{"formula": "tetragonal Hf₀.₅Zr₀.₅O₂ (P42/nmc) whose cation sites are 6.25% Gd and 6.25% Ga and whose O sites are 3.12% vacant for charge compensation", "case": "fully relaxed Hf₁₄Zr₁₄Gd₂Ga₂O₆₂ supercell, one special quasi-random structure", "xc": "r2SCAN meta-GGA", "remark": "not checked against measurements", "shortest pseudocubic lattice parameter [Å]": 5.092, "intermediate pseudocubic lattice parameter [Å]": 5.133, "largest of the three pseudocubic cell lengths [Å]": 5.134}
{"formula": "monoclinic (P21/c) Hf0.5Zr0.5O2 with Ce on 6.25% of the cation sites", "case": "clamped to the polar phase's (001) plane at 0% biaxial strain, in its own lowest orientation, one quasi-random Hf15Zr15Ce2O64 cell", "xc": "r²SCAN+rVV10", "remark": "not checked against measurements", "shortest pseudocubic lattice parameter [Å]": 5.067, "intermediate pseudocubic lattice parameter [Å]": 5.270, "largest of the three pseudocubic cell lengths [Å]": 5.282}
{"formula": "P21/c monoclinic phase of ZrO₂ with Y dopants on 6.25% of cation sites and Nb co-dopants on 6.25%", "case": "lattice-matched to the polar phase's (001) plane under -2% biaxial strain, own minimum-energy orientation, cation disorder from a single Zr₂₈Y₂Nb₂O₆₄ SQS", "xc": "r²SCAN+rVV10", "remark": "not checked against measurements", "shortest pseudocubic lattice parameter [Å]": 4.968, "intermediate pseudocubic lattice parameter [Å]": 5.170, "largest of the three pseudocubic cell lengths [Å]": 5.362}
{"formula": "La-doped monoclinic ZrO₂ (P21/c) with La on 12.5% of cation sites and charge-compensating vacancies on 3.12% of O sites", "case": "lattice-matched to the polar phase's (001) plane under +2% biaxial strain, own minimum-energy orientation, cation disorder from a single Zr₂₈La₄O₆₂ SQS", "xc": "r2SCAN meta-GGA", "remark": "not checked against measurements", "shortest pseudocubic lattice parameter [Å]": 5.238, "intermediate pseudocubic lattice parameter [Å]": 5.253, "largest of the three pseudocubic cell lengths [Å]": 5.401}
{"formula": "Ge-doped m-ZrO₂ (P21/c), 6.25 cat% Ge", "case": "lattice-matched to the polar phase's (001) plane under +2% biaxial strain, own minimum-energy orientation, cation disorder from a single Zr₃₀Ge₂O₆₄ SQS", "xc": "r2SCAN meta-GGA", "remark": "not checked against measurements", "shortest pseudocubic lattice parameter [Å]": 5.130, "intermediate pseudocubic lattice parameter [Å]": 5.154, "largest of the three pseudocubic cell lengths [Å]": 5.425}
{"formula": "polar orthorhombic (Pca21) Hf0.5Zr0.5O2 with Mg on 3.12% of the cation sites and compensating vacancies on 1.56% of the O sites", "case": "clamped to the polar phase's (111) plane at -1% biaxial strain, in its own lowest orientation, one quasi-random Zr16Hf15MgO63 cell", "xc": "DFT-LDA", "remark": "not checked against measurements", "shortest pseudocubic lattice parameter [Å]": 4.987, "intermediate pseudocubic lattice parameter [Å]": 5.008, "largest of the three pseudocubic cell lengths [Å]": 5.166}
{"formula": "Ge-substituted Hf₀.₅Zr₀.₅O₂ with the tetragonal P42/nmc structure and an Ge cation fraction of 6.25%", "case": "lattice-matched to the polar phase's (001) plane under -3% biaxial strain, own minimum-energy orientation, cation disorder from a single Hf₁₅Zr₁₅Ge₂O₆₄ SQS", "xc": "r²SCAN+rVV10", "remark": "not checked against measurements; the tetragonal cell is distorted, and is tetragonal only on average", "shortest pseudocubic lattice parameter [Å]": 4.867, "intermediate pseudocubic lattice parameter [Å]": 5.119, "largest of the three pseudocubic cell lengths [Å]": 5.282}
{"formula": "tetragonal HfO₂ (P42/nmc) whose cation sites are 12.5% La and 6.25% Ce and whose O sites are 3.12% vacant for charge compensation", "case": "fully relaxed Hf₂₆La₄Ce₂O₆₂ supercell, one special quasi-random structure", "xc": "r2SCAN meta-GGA", "remark": "not checked against measurements; the tetragonal cell is distorted, and is tetragonal only on average", "shortest pseudocubic lattice parameter [Å]": 5.142, "intermediate pseudocubic lattice parameter [Å]": 5.191, "largest of the three pseudocubic cell lengths [Å]": 5.291}
{"formula": "Er-doped monoclinic HfO₂ (P21/c) with Er on 12.5% of cation sites and charge-compensating vacancies on 3.12% of O sites", "case": "fully relaxed Hf₂₈Er₄O₆₂ supercell, one special quasi-random structure", "xc": "r2SCAN meta-GGA", "remark": "not checked against measurements", "shortest pseudocubic lattice parameter [Å]": 5.159, "intermediate pseudocubic lattice parameter [Å]": 5.200, "largest of the three pseudocubic cell lengths [Å]": 5.320}
{"formula": "Si-doped m-Hf₀.₅Zr₀.₅O₂ (P21/c), 6.25 cat% Si", "case": "lattice-matched to the polar phase's (111) plane under -1% biaxial strain, own minimum-energy orientation, cation disorder from a single Hf₁₅Zr₁₅Si₂O₆₄ SQS", "xc": "DFT-LDA", "remark": "not checked against measurements; the monoclinic phase is strongly distorted", "shortest pseudocubic lattice parameter [Å]": 4.982, "intermediate pseudocubic lattice parameter [Å]": 5.112, "largest of the three pseudocubic cell lengths [Å]": 5.320}
{"formula": "monoclinic (P21/c) ZrO₂ with Y on 12.5% and Ce on 6.25% of cation sites and compensating vacancies on 3.12% of O sites", "case": "fully relaxed Zr₂₆Y₄Ce₂O₆₂ supercell, one special quasi-random structure", "xc": "HSE06 hybrid DFT", "remark": "not checked against measurements", "shortest pseudocubic lattice parameter [Å]": 5.223, "intermediate pseudocubic lattice parameter [Å]": 5.225, "largest of the three pseudocubic cell lengths [Å]": 5.382}
{"formula": "P42/nmc tetragonal Hf₀.₅Zr₀.₅O₂, Y on 6.25% of cation sites, compensating O vacancies on 1.56% of O sites", "case": "lattice-matched to the polar phase's (111) plane under +2% biaxial strain, own minimum-energy orientation, cation disorder from a single Hf₁₅Zr₁₅Y₂O₆₃ SQS", "xc": "DFT-LDA", "remark": "not checked against measurements; the tetragonal cell is distorted, and is tetragonal only on average", "shortest pseudocubic lattice parameter [Å]": 5.074, "intermediate pseudocubic lattice parameter [Å]": 5.081, "largest of the three pseudocubic cell lengths [Å]": 5.147}